DFT-r2SCAN run on Ga4In2P3Sb3 [Pmm2, No. 25], neutral oxygen interstitial, 24-atom cell finished: density of states within about 0.4 eV of the Fermi energy = 0.027 states/eV per atom
PW91 run on CNbTa [P3m1, No. 156], neutral tantalum interstitial, 27-atom cell finished: density of states within about 0.4 eV of the Fermi energy = 0.405 states/eV per atom
DFT-PBEsol run on NiFe [C2], Co substituting for Fe (site 2 of 3), 16.7% Co finished: density of states within about 0.4 eV of the Fermi energy = 1.016 states/eV per atom, spin polarisation near the Fermi level = -45.79 %, total magnetic moment per cell = 18.3 Bohr magnetons, largest on-site spin moment = 2.615 Bohr magnetons
SCAN run on Al3Cu [C2/m, No. 12], germanium-on-aluminum substitution (next to 9 Al and 3 Cu), 1 in 27 finished: density of states within about 0.4 eV of the Fermi energy = 0.347 states/eV per atom
DFT-PBE run on CHf3N3Ti [R3m, No. 160] finished: density of states within about 0.4 eV of the Fermi energy = 0.306 states/eV per atom
DFT-PBEsol run on Al3Ni2Ti [P-3m1, No. 164] finished: density of states within about 0.4 eV of the Fermi energy = 0.770 states/eV per atom
rev-vdW-DF2 run on Mo3ReS8 [Pmm2, No. 25], neutral missing molybdenum atom (site 3 of 3), 24-atom cell finished: density of states within about 0.4 eV of the Fermi energy = 0.618 states/eV per atom
LDA (VWN) run on Pt2Co3Ni3 [C2/m] finished: density of states within about 0.4 eV of the Fermi energy = 1.320 states/eV per atom, spin polarisation near the Fermi level = -61.07 %, largest on-site spin moment = 1.689 Bohr magnetons
DFT-PBEsol run on CsMn2P2 [I4/mmm, No. 139], neutral phosphorus interstitial, 25-atom cell (remark: doubtful: the run may have ended in a false, metastable or unconverged electronic or spin state) finished: density of states within about 0.4 eV of the Fermi energy = 0.683 states/eV per atom, spin polarisation near the Fermi level = -60.28 %, total magnetic moment per cell = 15.01 Bohr magnetons, largest on-site spin moment = 1.628 Bohr magnetons
DFT-PBEsol run on N3NbTa2 [P3, No. 143], antimony-on-niobium substitution (3-fold site), 1 in 6 finished: density of states within about 0.4 eV of the Fermi energy = 0.127 states/eV per atom
r2SCAN+SOC run on C2TiW [P-6m2, No. 187], neutral missing titanium atom, 32-atom cell finished: density of states within about 0.4 eV of the Fermi energy = 0.318 states/eV per atom
PBE+D3(BJ) run on AlAsGaN [P3m1, No. 156], neutral gallium-on-nitrogen antisite, 36-atom cell finished: density of states within about 0.4 eV of the Fermi energy = 0.202 states/eV per atom
PBE+D3(BJ) run on Mo3NbS8 [Pmm2, No. 25], aluminum-on-molybdenum substitution (site 1 of 3), 1 in 6 (remark: doubtful) finished: density of states within about 0.4 eV of the Fermi energy = 0.470 states/eV per atom
vdW-DF-cx run on CuSbTi [P6_3/mmc, No. 194] finished: density of states within about 0.4 eV of the Fermi energy = 0.961 states/eV per atom
rSCAN run on Al10CoMo [R-3, No. 148] finished: density of states within about 0.4 eV of the Fermi energy = 0.454 states/eV per atom
SCAN run on Hf3CN2 [P-3m1], P substituting for C, 1 in 4 finished: density of states within about 0.4 eV of the Fermi energy = 0.272 states/eV per atom